WC gives RbBaP (#216) a m$_{e}$* of 0.25 m0.